Computed values

When Mo₂BeO₄ in Pnma, #62 is calculated with r²SCAN+U, the formation energy per atom is -2.25 eV atom⁻¹.